- the reaction CH3CH(CH3)OH* → CH3CH(CH2)OH* + H* on Mo(110) precovered with 1.8 CH2CHCHCH2 per nm², 1.12 nm² cell: rev-vdW-DF2 (remark: the layer has a lower arrangement that the search missed) C-H distance in the transition state (breaking bond) 1.48 Å, magnitude of the transition state's imaginary frequency (rigid slab) 1081 cm-1, net Bader charge on the adsorbate in the transition state -0.42 e, zero-point correction to the forward barrier -0.16 eV
- 6-layer stack of BN in Ab Bc Ab Ca Bc Ca stacking, sites labeled bottom to top, uppercase for anions and lowercase for cations: DFT-LDA (remark: not checked against measurements) valence band maximum relative to the vacuum above -6.033 eV, conduction band minimum relative to the vacuum above -2.131 eV
- CHC(C)OH(ads) → CHC(C)O(ads) + H(ads) on the Ir(100) surface: rev-vdW-DF2 O-H distance in the transition state (breaking bond) 1.44 Å, magnitude of the transition state's imaginary frequency (rigid slab) 1357 cm-1, net Bader charge on the adsorbate in the transition state -0.48 e, zero-point correction to the forward barrier -0.20 eV
- α-quartz SiO2(10-10) with 7.6 vicinal silanols per nm², surface Si atom (bonded to 3 O, and to O of the adsorbate; 1.4 Å below the adsorbate-free surface's top heavy atom) beside reacted atomic O (turned into HO2 (with OH from the slab, on Si)), coverage 0.76 per nm²: PBEsol ΔSCF on r²SCAN+rVV10 geometries (remark: its lab check passed, but had no case like this; other products may be lower) core-level Si 2p3/2 binding energy (from the vacuum level of the adsorbate-free surface, calibrated to one measured line) 108.62 eV, core-level Si 2p3/2 binding-energy shift (relative to the substrate's own line) 0.09 eV
- m-ZrO$_2$, Tc at the Zr position, spin-polarized, total moment 2 μB at charge state +1 and 3 μB at charge state 0: DD-r²SCAN (remark: such values missed their lab check) relaxation energy (charge +1, from the geometry of charge 0) 1.31 eV, Huang Rhys factor (charge +1, from the geometry of charge 0) 31, effective phonon energy (charge +1, along the +1/0 configuration coordinate) 37 meV, relaxation energy (charge 0, from the geometry of charge +1) 1.62 eV, Huang Rhys factor (charge 0, from the geometry of charge +1) 51, effective phonon energy (charge 0, along the +1/0 configuration coordinate) 28 meV
- β-Ga$_2$O$_3$, missing Ga atom paired with Mg at the Ga position, on the 4-fold O-coordinated Ga site (mean Ga–O 1.84 Å) and the 6-fold O-coordinated Ga site (mean Ga–O 2.00 Å), magnetic moment 1 μB in the +1 charge state and 2 μB in the 0 state, metastable configuration for charges +1 and 0: r²SCAN + one-dimensional multiphonon theory with HSE06 coupling (remark: the same atoms are lower as another defect; may be a broken-symmetry spin state; one charge is never the lowest (negative U); the pair isn't bound at some charges; the carrier changes its orbital on the way; the host also self-traps holes; from an extrapolated curve; such values missed their lab check badly, and real capture can be far faster) direct multiphonon capture cross-section at 300 K (hole capture at charge 0) 2.1e-16 cm²
- B-Nb2O5 (C2/c), Cd on Nb's site, with the pure elements as reservoirs: HSE06 hybrid DFT (remark: a hybrid suits this metal reservoir poorly; not checked against measurements) formation energy with Fermi level in mid gap 8.85 eV, most stable charge with Fermi level in mid gap -3 e, formation energy with Fermi level at valence band top (charge +3) 6.66 eV, formation energy with Fermi level at valence band top (charge +2) 7.46 eV, formation energy with Fermi level at valence band top (charge +1) 8.68 eV, formation energy with Fermi level at valence band top (charge -3) 14.97 eV
- zinc blende GaN co-doped with 12.5% Be and 12.5% Si on the cation sites, fully relaxed, single Ga$_{36}$Be$_6$Si$_6$N$_{48}$ SQS: DFT (PBEsol) (remark: not checked against measurements) energy relative to the wurtzite phase -18.2 meV per formula unit
- SiBr$_4$* → SiBr$_3$* + Br* on Si-terminated Mo$_3$Si(110) with 11.8 Si/nm² preadsorbed, surface cell area 1.35 nm²: rev-vdW-DF2 (remark: not checked against measurements; the surface itself rearranges) reaction energy (each species adsorbed separately) -1.13 eV
- cubic BAs, diffusion of interstitial Si, path: the lowest for long-range travel, charge 0: HSE06 hybrid DFT (remark: a rival form or path lies close; not checked against measurements) lowest principal value of the saddle's elastic dipole less the ground state's orientation average (positive if it expands the crystal) -12.2 eV, middle principal value of the saddle's elastic dipole less the ground state's orientation average (positive if it expands the crystal) -7.4 eV, highest principal value of the saddle's elastic dipole less the ground state's orientation average (positive if it expands the crystal) 14.4 eV
- amorphous oxide of In and Zn in the atomic ratio 1:1, O atom (bonded to 4 In; 2.47 Å from the defect) at interstitial H (charge +1; as a hydroxyl; nearest metals Zn at 2.2 Å, In at 2.6 Å, In at 2.7 Å, In at 2.7 Å and In at 2.9 Å): LAK on r²SCAN geometries (remark: such values missed their lab check; a learned potential made the glass) quadrupole coupling C_Q of ¹⁷O -1.24 MHz
- Ta(NtBu)(NEt2)3 adsorbed on bare rutile SnO2(110), molecular adsorption, coverage 0.58 nm⁻²: r²SCAN+rVV10 (remark: the gap nearly closes, so it's sensitive to the cell and method) net Bader charge on the adsorbate 1.09 e, vacuum level shift on adsorption -2.19 eV, magnitude of the adsorbate's Hirshfeld spin moment 1.09 μB
- amorphous oxide of Ga and Zn in the atomic ratio 5:1, O atom (bonded to 3 Ga; 3.27 Å from the defect) at an O vacancy with one H 2.1 Å away (charge -1; as H on metal; the missing O was bonded to 3 Ga; the metals nearest to the vacant site are Ga at 1.5 Å, Ga at 1.6 Å, Ga at 2.1 Å, Ga at 3.2 Å and Zn at 3.3 Å): r2SCAN meta-GGA (remark: such values missed their lab check; a learned potential made the glass; metals trap two of the electrons) quadrupole coupling C_Q of ¹⁷O 4.54 MHz, field-gradient asymmetry η 0.26
- amorphous oxide of In and Ga in the atomic ratio 1:1, Ga atom (bonded to 4 O; 3.72 Å from the defect) at interstitial H (charge -1; as H on metal; nearest metals In at 1.8 Å, In at 2.0 Å, Ga at 3.1 Å, Ga at 3.5 Å and Ga at 3.7 Å): r2SCAN meta-GGA (remark: not checked against measurements; a learned potential made the glass; usually not the lowest form at this charge; without the cell's charged background, about 0.2 eV higher per unit of positive charge; with the core hole its sign may differ) initial-state Ga 1s binding-energy shift (relative to its element's mean in the defect-free film) 0.26 eV, initial-state Ga 1s binding-energy shift (relative to the same atom without the defect) 0.01 eV
- first transition state in the aqueous cleavage of the Ge-O bond of Ge(GeH3)2(OH)-OGeH3 (a cluster model of germanium's native oxide) by H2O2 (keeping its O-O bond), 3 further explicit waters, etchant at 1 mol/L, associative path; at this point: Ge-O forms and 2 H transfers: B3LYP-D4/C-PCM Ge-O distance (bond to the leaving group) 1.875 Å, magnitude of the imaginary frequency 774 cm-1, Ge-O distance (forming bond) 2.178 Å, angle between the forming bond and the bond to the leaving group 80 degrees
- β-Si$_3$N$_4$(0001) (NH$_2$: 6.0 nm⁻², NH: 6.0 nm⁻²), band of the C-H stretch of CH2 bonded to two C (the lower in wavenumber of 2 such; one mode per cell) at the reacting site after the step Ru(chd)(CO)3 → Ru(chd)(CO)2* + CO (chd = 1,3-cyclohexadiene), cell area 1.5 nm²: rev-vdW-DF2 (remark: the product may have lower forms) mean length of the stretching bonds 1.110 Å
- the aqueous cleavage of the Si-O bond of SiF3-OAl(OH)3⁻ (a cluster model of a silicate of Al) by HF with H3O⁺, 3 further explicit waters, etchant at 1 mol/L, its parts already together, associative path: ωB97M-V/SMD//B3LYP-D4 (remark: this method missed its lab check; includes the metal's uptake of water; the metal may hold too few waters; forms with a further bridge, which can be much lower, were left out) Gibbs energy of the reactant complex relative to the separated reactants (25 °C) -44.3 kJ/mol, Gibbs energy of the first transition state relative to the separated reactants (Si-F forms, 25 °C) -30.2 kJ/mol, Gibbs energy of the first intermediate relative to the separated reactants (adduct, 25 °C) -57.7 kJ/mol, Gibbs energy of the second transition state relative to the separated reactants (H transfer, 25 °C) -29.4 kJ/mol, Gibbs energy of the second intermediate relative to the separated reactants (adduct, 25 °C) -36.7 kJ/mol, Gibbs energy of the third transition state relative to the separated reactants (Si-O forms, 25 °C) -25.8 kJ/mol
- R3m-phase InGaZnO$_4$ doped on the In site at Re/(Re + In) = 11.1 at.% (1.4×10²¹ Re atoms/cm³), crystalline, Ga and Zn in distinct layers, ordered neutral dopants, lattice constants fixed at pristine r2SCAN values, SOC neglected: HSE06 on r²SCAN geometries (remark: not checked against measurements) band velocity relative to the undoped band's (corrected for the array's band folding, at the Fermi surface) 0.95, spectral weight kept by the unfolded band (at the Fermi surface) 92 %, share of the band on Re (at the Fermi surface) 5.5 %, share of the band on the replaced atom before doping (at the Fermi surface) 2.9 %
- bare Ru(0001), C atom (bonded to 2 H and 2 C; one of 2 alike) of intact adsorbed (benzene)(1,3-cyclohexadiene)ruthenium, coverage 0.99 per nm²: r²SCAN on r²SCAN+rVV10 geometries (remark: partly dissociated, with a bond stretched by over 18%) Bader charge of C (ground state) 0.06 e
- H/Ni$_2$Al$_3$(10$\bar{1}$1) adlayer system with atomic H on the Al termination, surface cell area 1.21 nm²: optB88-vdW//rev-vdW-DF2 (remark: not checked against measurements; the surface itself rearranges) mean formation energy per adsorbate (14.9 per nm², against H2(g)) -0.15 eV, mean formation energy per adsorbate (16.5 per nm², against H2(g)) -0.13 eV, mean formation energy per adsorbate (20.7 per nm², against H2(g)) -0.08 eV
- amorphous oxide of Ga and Zn in the atomic ratio 1:1, O atom (neighbours Ga at 1.87 Å (which has 4 O), Ga at 1.89 Å (4 O), Ga at 1.91 Å (3 O); 2.98 Å from the defect) at an O vacancy (charge 0; the missing O was bonded to 1 Ga and 2 Zn; nearest metals Ga at 1.4 Å, Zn at 1.5 Å, Zn at 1.8 Å, Ga at 3.3 Å and Ga at 3.4 Å), smeared by 1 eV, energy axis anchored to the peak position measured for ZnO: LAK with a full core hole on r²SCAN geometries (remark: such values missed their lab check; a learned potential made the glass) onset of the O K-edge absorption (where the cross-section reaches 0.25 Mb) 532.65 eV, centroid of the O K-edge absorption (over 528 to 548 eV) 538.68 eV, peak energy of the O K-edge absorption (the only peak) 537.4 eV
- bare Ti(0001), O atom (in OH; bonded to H, and to 3 Ti of the surface) of reacted acetic acid (split into C2H3O (on Ti) and OH (on Ti)), coverage 0.84 per nm²: r²SCAN on r²SCAN+rVV10 geometries (remark: other products may be lower) Bader charge of O (ground state) -1.42 e, Bader charge of O (with the core hole, counting its charge) -0.98 e, adsorbate's gain of Bader electrons with the core hole (which overstates the charge transfer) 0.44
- monoclinic HfO2 (P21/c), La on Hf's site next to Zr on Hf's site, charge +1, spin 1, about C1 symmetry, nucleus: Hf with 7 O at 2.02 to 2.45 Å, 5.06 Å from the atom with the most spin: DD-PBE0 on HSE06 geometries (remark: the isotropic part lacks core polarization) isotropic ¹⁷⁷Hf hyperfine coupling a -11.0 MHz, axial ¹⁷⁷Hf hyperfine coupling b (A∥ = a + 2b) -0.49 MHz
- CH$_3$-precovered (7.9 nm⁻²), Si-terminated TaSi$_2$(10$\bar{1}$2) with adsorbed SiH$_2$Cl$_2$, surface cell area 1.53 nm²: rev-vdW-DF2 (remark: this method missed its lab check on clean surfaces; the surface itself rearranges; an adsorbed state may be short-lived; it may split as it lands; the layer has a lower arrangement that the search missed; it binds differently on the clean surface) change in adsorption energy from the clean surface (positive if weaker) 0.50 eV
- gas-phase reaction Al(GeH3)Cl2 → AlCl2 + GeH3: a collision-limit estimate on r²SCAN-D4//PBE0-D3(BJ) (remark: not checked against measurements) log10 of an upper bound on the high-pressure rate constant in s⁻¹ (200 °C) -12.0, log10 of an upper bound on the high-pressure rate constant in s⁻¹ (300 °C) -6.9, log10 of an upper bound on the high-pressure rate constant in s⁻¹ (400 °C) -3.2
- m-phase Hf$_{0.5}$Zr$_{0.5}$O$_2$ (P21/c) containing yttrium at 9.38% and vanadium at 9.38% of all cations, fully relaxed, single Hf$_{13}$Zr$_{13}$Y$_3$V$_3$O$_{64}$ SQS: DFT-LDA (remark: not checked against measurements; the polar phase is strongly distorted) energy relative to the polar Pca21 phase -17.0 meV per formula unit
- bare tetragonal SrTiO3(001), SrO-ended, ordered monolayer of the amine C6H7N (R-NH2 → RNH2*, R = phenyl), grafting density 3.3 molecules/nm², 1 per simulation cell: optB88-vdW on rev-vdW-DF2 geometries (remark: not checked against measurements) reaction energy per molecule (from the uncoated surface and the gas, negative if favourable) -1.27 eV
- α-Al$_2$O$_3$ (R$\bar{3}$c), N at the O position paired with F at the O position, charge +1, spin 1/2, about C1 symmetry, nucleus: O with 4 Al at 1.85 to 2.02 Å, 2.64 Å from the atom with the most spin: HSE06 hybrid DFT net p spin on the atom (in its PAW sphere) 0.032 electrons
- the reactant complex of the gas-phase oxidative addition Rh(CH2CHCH2)(CO) + HF → RhH(CH2CHCH2)F(CO), singlet: ωB97X-D3(BJ) F-H distance (bond that the reaction breaks) 0.93 Å, F-H Mayer bond order (bond that the reaction breaks) 0.93, Rh-F distance (bond that the reaction forms) 2.36 Å, Rh-F Mayer bond order (bond that the reaction forms) 0.15, Rh-H distance (bond that the reaction forms) 2.71 Å, Rh-H Mayer bond order (bond that the reaction forms) 0.00
- Si–Ge bond cleavage in Si(GeH$_3$)(OH)$_2$-GeH$_3$ (a cluster model of SiGe) by OH⁻ in aqueous solution, associative attack at 1 molar etchant, with 4 more water molecules included explicitly: LC-ωPBE-D3(BJ)/SMD//B3LYP-D4 (remark: this method missed its lab check; the change with temperature is unreliable; ωB97M-V's barriers for Ge and SiGe are far above those from measured etch rates) log10 of the Eyring rate per bond in s⁻¹ (80 °C, 1 mol/L of etchant) 3.6
- gaseous Si2H5Cl, name: chlorodisilane: binary-encounter-Bethe (BEB) theory on G0W0 levels//ωB97X-D3(BJ) (remark: not checked against measurements) electron-impact ionization rate coefficient (Maxwellian electrons, kT = 2 eV) 2.5e-16 m³/s, electron-impact ionization rate coefficient (Maxwellian electrons, kT = 3 eV) 2.4e-15 m³/s, electron-impact ionization rate coefficient (Maxwellian electrons, kT = 5 eV) 1.7e-14 m³/s, electron-impact ionization rate coefficient (Maxwellian electrons, kT = 10 eV) 9.1e-14 m³/s
- amorphous indium gallium zinc oxide with an atomic ratio of In:Ga:Zn = 3:1:1, O atom (bonded to 2 In, 1 Ga and 1 Zn; 3.56 Å from the defect) at an O vacancy (charge +2; the missing O was bonded to 2 In and 2 Zn; nearest metals Zn at 2.2 Å, In at 2.5 Å, Zn at 2.6 Å, In at 2.7 Å and Zn at 3.6 Å): r2SCAN meta-GGA (remark: such values missed their lab check; a learned potential made the glass) quadrupole coupling C_Q of ¹⁷O 2.74 MHz, field-gradient asymmetry η 0.73